Simulation summary

[HSEsol] Ni4W (I4/m): D(E) averaged from about 0.2 eV below to about 0.2 eV above EF = 0.509 states/eV per atom
[PBEsol+SOC] K2TiRuO6 (Fm-3m): D(E) averaged from about 0.2 eV below to about 0.2 eV above EF = 0.438 states/eV per atom